With r2SCAN, we obtain for AgC₂N₃ (Pnma) (uniaxial strain ∥ [001]: -3%, transverse dimensions constant) (remark: without LO-TO splitting) a highest-frequency Γ mode without LO–TO splitting of 2352 1/cm.
With PBEsol, we obtain for Pb5S3Te2 (I-4m2) (remark: without LO-TO splitting) a highest-frequency Γ mode without LO–TO splitting of 151 1/cm.
Calculations on ordered In₀.₆Al₀.₄P (I4̄m2) with r2SCAN (remark: without LO-TO splitting) yield a highest-frequency Γ mode without LO–TO splitting of 430 1/cm.
With HSE06, we obtain for K2YBiS4 (P2/m) (remark: without LO-TO splitting) a highest-frequency Γ mode without LO–TO splitting of 268 1/cm.
Calculations on SrPdAg₄ (P6̄m2) with PET-OMat-S (machine-learned potential) (remark: without LO-TO splitting) yield a highest-frequency Γ mode without LO–TO splitting of 195 1/cm.
Calculations on La₃As₂Bi (P3̄m1) with r2SCAN (remark: without LO-TO splitting) yield a highest-frequency Γ mode without LO–TO splitting of 176 1/cm.
With r2SCAN, we obtain for LiMoOsGa (F-43m) (remark: without LO-TO splitting) a highest-frequency Γ mode without LO–TO splitting of 443 1/cm.
With PET-OMat-S (machine-learned potential), we obtain for Mg₃Pd₃In (R3̄m) (remark: without LO-TO splitting) a highest-frequency Γ mode without LO–TO splitting of 277 1/cm.
With r2SCAN, we obtain for SrCaPt₂Ge₆ (Amm2) (constrained to the BaSrPt₂Ge₆ lattice) (remark: without LO-TO splitting) a highest-frequency Γ mode without LO–TO splitting of 230 1/cm.
With vdW-DF, we obtain for BaPdO₃ (C2/m) (remark: without LO-TO splitting) a highest-frequency Γ mode without LO–TO splitting of 541 1/cm.
Calculations on ordered Sc₀.₅In₀.₅N (P3̄m1) with PBEsol (remark: without LO-TO splitting) yield a highest-frequency Γ mode without LO–TO splitting of 621 1/cm.
Calculations on AlB₂PAs₂ (Imm2) (P = 5 GPa) with r2SCAN (remark: without LO-TO splitting) yield a highest-frequency Γ mode without LO–TO splitting of 740 1/cm.
Calculations on MgPd₅ (Cmmm) ((001) plane strained biaxially by +1.2%) with HSE06 (remark: without LO-TO splitting) yield a highest-frequency Γ mode without LO–TO splitting of 252 1/cm.
With PBEsol, we obtain for Cs2LaBiSe4 (P2/m) (remark: without LO-TO splitting) a highest-frequency Γ mode without LO–TO splitting of 160 1/cm.
Calculations on K₂Li₂HfTe₄ (C222) with r2SCAN (remark: without LO-TO splitting) yield a highest-frequency Γ mode without LO–TO splitting of 370 1/cm.
With r2SCAN, we obtain for MoPt₂Au (P4/mmm) (remark: without LO-TO splitting) a highest-frequency Γ mode without LO–TO splitting of 228 1/cm.